DFT results

formula & case & method & remark & In 1s binding energy shift without final-state effects, relative to the In average in the defect-free film [eV] & initial-state In 1s core-level shift (CLS) from the same atom's binding energy in the pristine structure [eV] \\
\hline
InGaZnO₄ (amorphous, low density, 5.24 g/cm³) & In atom (bonded to 5 O; 3.45 Å from the defect) at an O vacancy holding two H (charge +2; as one H on metal and a hydroxyl; the missing O was bonded to 2 In and 1 Ga; nearest metals Ga at 1.8 Å, In at 2.3 Å, In at 2.4 Å, Ga at 3.2 Å and In at 3.4 Å) & r²SCAN & not checked against measurements; a learned potential made the glass; without the cell's charged background, about 0.2 eV higher per unit of positive charge; with the core hole its sign may differ & 0.47 & 0.19 \\